First-principles data

Compound  Symmetry  Case  Theory  Result
LiBeAl3(NO2)F13  #160  -  r2SCAN+rVV10  shear modulus μ 16 GPa; elastic modulus (E) 43 GPa
La3Au3Bi4  I-43d  temperature: 300, bands: hse06, carriers: holes, doping: 19  strained cells' stresses (r2SCAN+rVV10)  longitudinal (P-wave) modulus fed into AMSET 126 GPa